DFT results

4H-SiC, Pt at an interstitial site, 4H polytype, charge -2 / r2SCAN (remark: such values missed their lab check) / average initial-state C 1s core-level shift (CLS, binding-energy scale) from pristine bulk for 2 atoms in the shell 3.3 Å from the defect center, higher in value of the shell's 2 environments: -0.53 eV / C 1s initial-state CLS (binding-energy scale, perfect-crystal reference) of one atom at a distance of 4.7 Å from the defect centre: -0.96 eV